- cadmium tungsten vanadium nitride Cd₂WVN₄ (space group P6̄m2): MS-B86bl average DOS within approximately ±0.2 eV of the Fermi level 0.287 states/eV per atom, spin polarization ratio near the Fermi energy -35.87 %, largest atomic spin magnetic moment 0.963 Bohr magnetons
- Ta₃Ni intermetallic (space group Pm3̄n): MS-B86bl average DOS within approximately ±0.2 eV of the Fermi level 0.958 states/eV per atom
- ordered NbPd₂In₀.₅Ga₀.₅ (space group Pmmm), [001], [100] shear strain component = +4.5%: r2SCAN meta-GGA average DOS within approximately ±0.2 eV of the Fermi level 0.614 states/eV per atom, E_strain 9.254 meV atom⁻¹, shear stress τ 4.081 GPa
- ordered Cd₀.₄Hg₀.₆S₀.₄Te₀.₆ (space group Imm2), P = 6 GPa: DFT (PBEsol) average DOS within approximately ±0.2 eV of the Fermi level 0.352 states/eV per atom
- barium vanadium manganese phosphide BaVMnP₂ (space group I4̄m2), -2.25% biaxial strain in (001), no Poisson relaxation: DFT (PBEsol) average DOS within approximately ±0.2 eV of the Fermi level 0.573 states/eV per atom, spin polarization ratio near the Fermi energy -20.92 %, largest atomic spin magnetic moment 1.394 Bohr magnetons, E_strain 7.528 meV atom⁻¹, mean biaxial stress (tension positive) -3.028 GPa
- Ti₃HfCN₃ (space group P4/mmm): MS2 average DOS within approximately ±0.2 eV of the Fermi level 0.370 states/eV per atom
- Ti₅Mo₄ intermetallic (space group P3̄m1), +2.4% biaxial strain in (101̄0), no Poisson relaxation: MS-B86bl average DOS within approximately ±0.2 eV of the Fermi level 1.165 states/eV per atom
- MgZn₂Bi₂ intermetallic (space group P3̄m1): HSE12s average DOS within approximately ±0.2 eV of the Fermi level 0.160 states/eV per atom
- ordered Hf₀.₂₅Zr₀.₇₅N (space group C2/m), uniaxial [100] strain of -0.75%: DFT (PBEsol) average DOS within approximately ±0.2 eV of the Fermi level 0.311 states/eV per atom, E_strain 0.756 meV atom⁻¹, axial stress under uniaxial loading (tensile positive) -2.549 GPa
- Sc₄AgGa₂In intermetallic (space group R3̄m): v2-sregTM average DOS within approximately ±0.2 eV of the Fermi level 0.789 states/eV per atom
- DyCoAl₂ intermetallic (space group Cmcm): PBEsol+SOC average DOS within approximately ±0.2 eV of the Fermi level 2.227 states/eV per atom, largest atomic spin magnetic moment 4.594 Bohr magnetons, largest absolute orbital contribution to an atom's magnetic moment 2.826 Bohr magnetons
- Ti₄NiRh intermetallic (space group P4/mmm), biaxial ε∥ = -2%, (001) plane: DFT (PBEsol) (remark: doubtful: the average over energy may be far from the value at the Fermi level itself, and can even change the other way) average DOS within approximately ±0.2 eV of the Fermi level 0.681 states/eV per atom